With PBEsol on HSE06 geometries, we obtain for P on the Si site paired with P on the Si site in sinoite (disilicon dinitride oxide) (charge -1, spin 1/2, about C1 symmetry, nucleus: P with 3 N at 1.53 to 1.69 Å and 1 O at 1.59 Å, part of the defect, 4.84 Å from the atom with the most spin) (remark: this charge is never the stable one; the isotropic part lacks core polarization; in a test radical the isotropic part was over 25% off the all-electron value) an isotropic ³¹P hyperfine coupling a of -0.17 MHz and an axial ³¹P hyperfine coupling b (A∥ = a + 2b) of 0.24 MHz.
With DFT-HSE06, we obtain for O on the P site paired with Zn on the Ga site in GaP (gallium(III) phosphide) (charge -1, spin 1/2, about Cs symmetry, nucleus: P with 4 Ga at 2.36 to 2.37 Å, 6.0 Å from the atom with the most spin, mean of 2 alike) (remark: this charge is never the stable one; the isotropic part lacks core polarization) an isotropic ³¹P hyperfine coupling a of 67.8 MHz and an axial ³¹P hyperfine coupling b (A∥ = a + 2b) of 5.07 MHz.
Calculations on N on the P site paired with H in an interstitial position in InP (indium(III) phosphide) (charge 0, spin 1/2, about C3v symmetry, nucleus: P with 4 In at 2.56 to 2.57 Å, 8.77 Å from the atom with the most spin, mean of 6 alike) with PBEsol on HSE06 geometries (remark: the isotropic part lacks core polarization; in a test radical the isotropic part was over 25% off the all-electron value) yield an isotropic ³¹P hyperfine coupling a of 10.7 MHz and an axial ³¹P hyperfine coupling b (A∥ = a + 2b) of 0.78 MHz.